Simulation summary

* amorphous Ga-Zn oxide (Ga:Zn = 1:5), Zn atom (neighbours O at 1.88 and 1.92 Å; nearest metal Zn at 2.70 Å; 1.5 Å from the defect) with the most spin in its sphere at an O vacancy (charge +1; the missing O was bonded to 1 Ga and 2 Zn; nearest metals Zn at 1.5 Å, Zn at 1.8 Å, Ga at 2.9 Å, Zn at 3.0 Å and Zn at 3.5 Å): DFT (r2SCAN) (remark: not checked against measurements; a learned potential made the glass; it may ionize in a larger cell; the isotropic part lacks core polarization; this form is never the stable one in HSE06) A_iso(⁶⁷Zn) 476 MHz, smallest-magnitude ⁶⁷Zn A-tensor principal component 466 MHz, principal ⁶⁷Zn HFCC (middle in magnitude) 469 MHz, ⁶⁷Zn hyperfine tensor eigenvalue of greatest magnitude 494 MHz
* non-crystalline InGaZnO4 formed by cooling at 270 kelvin per picosecond, Zn atom (neighbours O at 1.97, 1.99, 2.08, 2.11 and 2.27 Å; H at 1.83 Å; nearest metal Zn at 3.12 Å; 1.83 Å from the defect) at interstitial H (charge 0; as H on metal; nearest metals Zn at 1.8 Å, Ga at 2.0 Å, Zn at 2.7 Å, In at 3.1 Å and Ga at 3.1 Å): DFT (r2SCAN) (remark: a learned potential made the glass; the structure isn't a minimum in HSE06; the isotropic part lacks core polarization; this form is never the stable one in HSE06) A_iso(⁶⁷Zn) -49.7 MHz, smallest-magnitude ⁶⁷Zn A-tensor principal component -36.5 MHz, principal ⁶⁷Zn HFCC (middle in magnitude) -49.0 MHz, ⁶⁷Zn hyperfine tensor eigenvalue of greatest magnitude -63.5 MHz
* non-crystalline Ga-Zn oxide of metal composition Ga:Zn = 1:2, Zn atom (neighbours O at 2.00, 2.00, 2.02 and 2.36 Å; nearest metal Zn at 2.73 Å; 2.25 Å from the defect) with the most spin in its sphere at an O vacancy (charge +1; the missing O was bonded to 4 Zn; nearest metals Zn at 1.8 Å, Zn at 2.2 Å, Zn at 2.2 Å, Zn at 2.5 Å and Zn at 3.3 Å): HSE06 on r²SCAN geometries (remark: not checked against measurements; a learned potential made the glass; it may ionize in a larger cell; the isotropic part lacks core polarization; this form is never the stable one in HSE06) A_iso(⁶⁷Zn) 220 MHz, smallest-magnitude ⁶⁷Zn A-tensor principal component 214 MHz, principal ⁶⁷Zn HFCC (middle in magnitude) 218 MHz, ⁶⁷Zn hyperfine tensor eigenvalue of greatest magnitude 230 MHz
* non-crystalline Ga-Zn oxide of metal composition Ga:Zn = 1:1, Zn atom (neighbours O at 1.98, 2.01, 2.08 and 2.14 Å; nearest metal Ga at 2.91 Å; 2.14 Å from the defect) at an O vacancy (charge +1; the missing O was bonded to 2 Ga and 1 Zn; nearest metals Ga at 1.8 Å, Zn at 2.1 Å, Ga at 2.6 Å, Zn at 3.2 Å and Ga at 3.5 Å): DFT (r2SCAN) (remark: not checked against measurements; a learned potential made the glass; the isotropic part lacks core polarization; this form is never the stable one in HSE06) A_iso(⁶⁷Zn) 51.1 MHz, smallest-magnitude ⁶⁷Zn A-tensor principal component 46.4 MHz, principal ⁶⁷Zn HFCC (middle in magnitude) 48.7 MHz, ⁶⁷Zn hyperfine tensor eigenvalue of greatest magnitude 58.3 MHz